{"formula": "TiGe₂TeF₆", "sg": "Amm2", "case": "spin polarisation off", "xc": "r2SCAN+D4", "formation energy from the elements [eV per atom]": -2.4}
{"formula": "GeH₂I₂", "sg": "Fmm2", "xc": "r2SCAN+rVV10", "formation energy from the elements [eV per atom]": -0.1}
{"formula": "RuSrH₈", "sg": "P2₁/m", "xc": "r2SCAN+rVV10", "formation energy from the elements [eV per atom]": -0.3}
{"formula": "MgP", "sg": "Fm-3m", "xc": "DFT-PBEsol", "formation energy from the elements [eV per atom]": -0.2}